Simulation summary

GGA-PBEsol predicts that monoclinic Ir<sub>2</sub>PdNiSi<sub>4</sub> (space group Pm) has a density of states within about 0.2 eV of the Fermi level of 0.267 states/eV per atom. DFT-LDA gives trigonal HfZrNbS<sub>6</sub> (space group P3m1) (-2.4% (0001) biaxial strain) a density of states within about 0.2 eV of the Fermi level of 0.289 states/eV per atom. GGA-PBEsol predicts that TaWGe2Si2 (space group C2/m) (+2% biaxial strain in the (010) plane) (remark: doubtful: the k-mesh, or the interpolation on it, may be too coarse) has a density of states within about 0.2 eV of the Fermi level of 0.279 states/eV per atom. vdW-DF-cx predicts that Nb (space group Im-3m) (at 4 GPa) has a density of states within about 0.2 eV of the Fermi level of 1.447 states/eV per atom and a mean Fermi velocity of 5.845 10⁵ m/s. GGA-PBE gives hexagonal Lu<sub>3</sub>NiGa<sub>5</sub> (space group P-62m) (-0.5% uniaxial deformation along [0001]) a density of states within about 0.2 eV of the Fermi level of 0.276 states/eV per atom, an energy relative to the unstrained cell of 0.259 meV/atom and a uniaxial stress, positive in tension of -0.727 GPa. GGA-PBE gives orthorhombic Sr<sub>2</sub>Zr<sub>2</sub>Sb<sub>3</sub>Cl<sub>3</sub> (space group Amm2) a density of states within about 0.2 eV of the Fermi level of 0.231 states/eV per atom. PBE+D2 predicts that monoclinic TiMo<sub>7</sub> (space group P2/m) (shear strain of +5.4% between the [100] and [010] directions) has a density of states within about 0.2 eV of the Fermi level of 0.566 states/eV per atom. PBE+D3(BJ) predicts that trigonal Hf<sub>2</sub>TaS<sub>3</sub>Se<sub>3</sub> (space group P3m1) (-1.2% (0001) biaxial strain) has a density of states within about 0.2 eV of the Fermi level of 0.285 states/eV per atom, an energy relative to the unstrained cell of 3.568 meV/atom and a mean in-plane stress, positive in tension of -2.004 GPa.